DFT results

compound; symmetry; system; theory; remark; result
ErCuPb; P63mc; -; MS0; doubtful: it includes the strain energy of another functional's geometry; formation energy per atom -0.64 eV per atom
Y2Se2Te; Immm; (010) face, 8.4 Å thick layer; WC; doubtful: it includes the strain energy of another functional's geometry; surface energy per unit area 0.40 J/m2
Sc4TaS2; Cmcm; -; DFT-r2SCAN; -; theoretical bandgap 0.00 eV
Ta2RuAl3; P63/mmc; neutral tantalum-on-ruthenium antisite (TaRu), 36-atom supercell, referenced to the pure elements; rev-vdW-DF2; doubtful: it includes the strain energy of another functional's geometry; defect formation energy 2.08 eV
TiSn4S2Se8; P3m1; neutral sulfur vacancy (VS) (site 1 of 2), 45-atom supercell, referenced to the pure elements; rVV10; -; defect formation energy 1.12 eV
Cu2SiSe4; I-42m; (101) face, 4.7 Å thick layer; PBEsol+DMFT; -; "largest long-lived d-shell local moment in the paramagnetic state 0.041 μ_B; maximum instantaneous local moment of a d shell 0.407 μ_B; quasiparticle mass enhancement 1.010"
Sb2SSeI2; Pm; sheet, 3 layers; TASK; doubtful; electron affinity 4.05 eV
Cu3Ge; Pm-3m; -; vdW-DF3-opt2; -; DOS near EF (about ±0.4 eV) 0.332 states/eV per atom
lithium zinc orthophosphate; I-4; (100) face, 7.1 Å thick layer; DFT-HSE06; -; theoretical lowest direct band-gap energy E_dir 5.824 eV
TiGa; I41/amd; (001) surface, 4.8 Å film; DFT-PBEsol; -; vacuum work function 4.07 eV
A15 Ti3Au; -; gold-site niobium (NbAu), 1-in-8 replacement; r2SCAN+rVV10; -; DOS near EF (about ±0.4 eV) 1.136 states/eV per atom
Ca5ZnO6; C2/m; (010) surface, 14.9 Å film; DFT-HSE06; -; ionization potential 4.19 eV
BSe; P-3m1; sheet, 3 layers; DFT (LDA); -; electron affinity 3.03 eV
Sr2IrRh4Sb3; P-4m2; neutral antimony vacancy (VSb) (5-fold site), 30-atom supercell, referenced to the pure elements; DFT-PBEsol; -; defect formation energy 3.88 eV
HfPdCu; I4mm; (100) face, 8.4 Å thick layer; AM05; -; theoretical bandgap 0.00 eV
In6Se3S2; C2/m; -; HSE12s; -; DOS near EF (about ±0.4 eV) 0.180 states/eV per atom
L21 MnRh2Al; -; -; HISS; -; theoretical bandgap 0.00 eV
Nb3B2; P4/mbm; Y substituting for Nb (6-fold site), 1 in 18; DFT-PBEsol; -; DOS near EF (about ±0.4 eV) 0.380 states/eV per atom
Ca2Cu2Ga; Immm; (100) face, 8.5 Å thick layer; MACE-MPA-0 (machine-learned potential); -; surface energy per unit area 0.76 J/m2
ordered Zr0.5Ti0.5O2; P21; (001) face, 5.1 Å thick layer; PET-OMat-S (machine-learned potential); -; surface energy per unit area 1.96 J/m2
Ca3AuIn3SiGe; P-6; -; MS2; doubtful: it includes the strain energy of another functional's geometry; formation energy per atom -0.55 eV per atom
Cs2RbGaF6; Fm-3m; fluorine-site chlorine (ClF), 1-in-18 replacement; DFT-HSE06; -; "theoretical largest energy gap near the Fermi level 7.021 eV; theoretical energy gap between occupied and unoccupied states 7.021 eV"
zircon-type cerium(IV) orthosilicate; -; (110) face, 4.9 Å thick layer; mTASK; -; ionization potential 7.34 eV
Zr4Bi3; I-43d; bismuth-site cadmium (CdBi), 1-in-12 replacement; DFT (LDA); doubtful: it includes the strain energy of another functional's geometry; energy of substitution 0.88 eV